DFT results

r2SCAN+rVV10 predicts that C8H14ClN3O4S (No. 4) has a mean Bader atomic volume of carbon of 7.6 Å3, a mean Bader atomic volume of hydrogen of 4.3 Å3, a mean Bader atomic volume of oxygen of 16.6 Å3, a mean Bader atomic volume of nitrogen of 13.3 Å3, a mean Bader atomic volume of sulfur of 26.5 Å3 and a mean Bader atomic volume of chlorine of 33.9 Å3. DFT-r2SCAN gives CoNi2Pt (No. 139) a mean Bader atomic volume of cobalt of 10.1 Å3, a mean Bader atomic volume of nickel of 10.4 Å3 and a mean Bader atomic volume of platinum of 16.8 Å3. DFT-r2SCAN predicts that Nb2Rh3In (No. 123) has a mean Bader atomic volume of niobium of 13.5 Å3, a mean Bader atomic volume of rhodium of 17.8 Å3 and a mean Bader atomic volume of indium of 15.1 Å3. DFT-r2SCAN gives RaIn2O4 (No. 11) a mean Bader atomic volume of radium of 29.2 Å3, a mean Bader atomic volume of indium of 11.9 Å3 and a mean Bader atomic volume of oxygen of 15.2 Å3. DFT-r2SCAN predicts that La6Pd2Al (Immm) has a mean Bader atomic volume of lanthanum of 30.0 Å3, a mean Bader atomic volume of palladium of 29.5 Å3 and a mean Bader atomic volume of aluminum of 37.2 Å3. r2SCAN+U predicts that CaCrP2O7 (No. 2) has a mean Bader atomic volume of calcium of 12.1 Å3, a mean Bader atomic volume of chromium of 11.6 Å3, a mean Bader atomic volume of phosphorus of 2.8 Å3 and a mean Bader atomic volume of oxygen of 14.5 Å3. DFT-r2SCAN gives Sr10InRu4O20 (I4/m) a mean Bader atomic volume of strontium of 16.6 Å3, a mean Bader atomic volume of indium of 10.2 Å3, a mean Bader atomic volume of ruthenium of 10.0 Å3 and a mean Bader atomic volume of oxygen of 13.8 Å3. r2SCAN+rVV10 gives FeTaTe5 (No. 63) a mean Bader atomic volume of iron of 12.3 Å3, a mean Bader atomic volume of tantalum of 14.8 Å3 and a mean Bader atomic volume of tellurium of 32.3 Å3. DFT-r2SCAN gives ZrZnSi (No. 187) a mean Bader atomic volume of zirconium of 14.9 Å3, a mean Bader atomic volume of zinc of 15.8 Å3 and a mean Bader atomic volume of silicon of 19.1 Å3. DFT-r2SCAN gives Ba3(CN2)2 (Immm) a mean Bader atomic volume of barium of 29.3 Å3, a mean Bader atomic volume of carbon of 7.5 Å3 and a mean Bader atomic volume of nitrogen of 17.3 Å3. r2SCAN+rVV10 predicts that Na3Sc2SbTe6 (No. 12) has a mean Bader atomic volume of sodium of 10.1 Å3, a mean Bader atomic volume of scandium of 12.0 Å3, a mean Bader atomic volume of antimony of 23.9 Å3 and a mean Bader atomic volume of tellurium of 45.7 Å3. DFT-r2SCAN gives K2Sn(NH2)6 (No. 148) a mean Bader atomic volume of potassium of 21.1 Å3, a mean Bader atomic volume of tin of 11.5 Å3, a mean Bader atomic volume of nitrogen of 18.1 Å3 and a mean Bader atomic volume of hydrogen of 5.1 Å3. r2SCAN+rVV10 gives HgZn2Cl6 (No. 15) a mean Bader atomic volume of mercury of 21.3 Å3, a mean Bader atomic volume of zinc of 12.4 Å3 and a mean Bader atomic volume of chlorine of 29.6 Å3. r2SCAN+rVV10 predicts that In2HfI2Br4 (No. 12) has a mean Bader atomic volume of indium of 31.6 Å3, a mean Bader atomic volume of hafnium of 12.9 Å3, a mean Bader atomic volume of iodine of 44.0 Å3 and a mean Bader atomic volume of bromine of 35.5 Å3. DFT-r2SCAN gives SrPd4P2 (No. 65) a mean Bader atomic volume of strontium of 16.2 Å3, a mean Bader atomic volume of palladium of 17.2 Å3 and a mean Bader atomic volume of phosphorus of 16.4 Å3. DFT-r2SCAN gives nisbite (NiSb2) a mean Bader atomic volume of nickel of 14.1 Å3 and a mean Bader atomic volume of antimony of 24.7 Å3. r2SCAN+U+rVV10 gives KNiFe2Cl8 (No. 12) a mean Bader atomic volume of potassium of 22.1 Å3, a mean Bader atomic volume of nickel of 10.1 Å3, a mean Bader atomic volume of iron of 12.1 Å3 and a mean Bader atomic volume of chlorine of 29.8 Å3. DFT-r2SCAN predicts that YSc2Pt (No. 63) has a mean Bader atomic volume of yttrium of 21.0 Å3, a mean Bader atomic volume of scandium of 16.9 Å3 and a mean Bader atomic volume of platinum of 40.8 Å3. r2SCAN+rVV10 gives C14H14CuN2O6 (No. 2) a mean Bader atomic volume of nitrogen of 12.7 Å3, a mean Bader atomic volume of hydrogen of 5.7 Å3, a mean Bader atomic volume of copper of 9.3 Å3, a mean Bader atomic volume of carbon of 9.5 Å3 and a mean Bader atomic volume of oxygen of 15.9 Å3. DFT-r2SCAN gives Ba8Al3 (No. 2) a mean Bader atomic volume of barium of 38.1 Å3 and a mean Bader atomic volume of aluminum of 61.8 Å3. r2SCAN+U predicts that Mn3Cr4CmO12 (No. 204) has a mean Bader atomic volume of manganese of 8.9 Å3, a mean Bader atomic volume of chromium of 7.4 Å3, a mean atomic basin volume of curium from Bader analysis of 15.3 Å3 and a mean Bader atomic volume of oxygen of 10.9 Å3. DFT-r2SCAN predicts that Sr2Pd2Ag3 (No. 12) has a mean Bader atomic volume of strontium of 19.1 Å3, a mean Bader atomic volume of palladium of 25.9 Å3 and a mean Bader atomic volume of silver of 22.7 Å3. r2SCAN+U predicts that Mg3FeSi2O8 (No. 14) has a mean Bader atomic volume of magnesium of 4.8 Å3, a mean Bader atomic volume of iron of 9.9 Å3, a mean Bader atomic volume of silicon of 2.8 Å3 and a mean Bader atomic volume of oxygen of 14.7 Å3. r2SCAN+rVV10 gives Na2AgInI6 (No. 146) a mean Bader atomic volume of sodium of 9.9 Å3, a mean Bader atomic volume of silver of 27.1 Å3, a mean Bader atomic volume of indium of 18.0 Å3 and a mean Bader atomic volume of iodine of 49.5 Å3. r2SCAN+U predicts that Sr4Bi4Mn2Nb4O23 (No. 12) has a mean Bader atomic volume of strontium of 15.5 Å3, a mean Bader atomic volume of bismuth of 19.1 Å3, a mean Bader atomic volume of manganese of 9.5 Å3, a mean Bader atomic volume of niobium of 8.9 Å3 and a mean Bader atomic volume of oxygen of 13.2 Å3. DFT-r2SCAN predicts that V4ZnAl (No. 123) has a mean Bader atomic volume of vanadium of 13.2 Å3, a mean Bader atomic volume of zinc of 15.7 Å3 and a mean Bader atomic volume of aluminum of 15.3 Å3. r2SCAN+rVV10 predicts that Rb8Sb2Se (No. 71) has a mean Bader atomic volume of rubidium of 32.6 Å3, a mean Bader atomic volume of antimony of 71.6 Å3 and a mean Bader atomic volume of selenium of 57.5 Å3. r2SCAN+rVV10 predicts that C8H10N4NiO6 (No. 14) has a mean Bader atomic volume of nickel of 9.0 Å3, a mean Bader atomic volume of carbon of 8.2 Å3, a mean Bader atomic volume of oxygen of 16.3 Å3, a mean Bader atomic volume of nitrogen of 13.8 Å3 and a mean Bader atomic volume of hydrogen of 3.5 Å3. DFT-r2SCAN gives YSc2Cu (No. 62) a mean Bader atomic volume of yttrium of 20.6 Å3, a mean Bader atomic volume of scandium of 20.1 Å3 and a mean Bader atomic volume of copper of 32.6 Å3. DFT-r2SCAN predicts that Pd2Pt9Zn (No. 123) has a mean Bader atomic volume of palladium of 13.5 Å3, a mean Bader atomic volume of platinum of 16.0 Å3 and a mean Bader atomic volume of zinc of 9.6 Å3. r2SCAN+U predicts that SrCr2O4 (No. 59) has a mean Bader atomic volume of strontium of 18.1 Å3, a mean Bader atomic volume of chromium of 7.7 Å3 and a mean Bader atomic volume of oxygen of 13.6 Å3. r2SCAN+rVV10 gives C11H18INO (No. 2) a mean Bader atomic volume of carbon of 9.7 Å3, a mean Bader atomic volume of hydrogen of 5.9 Å3, a mean Bader atomic volume of oxygen of 16.6 Å3, a mean Bader atomic volume of nitrogen of 8.6 Å3 and a mean Bader atomic volume of iodine of 52.5 Å3.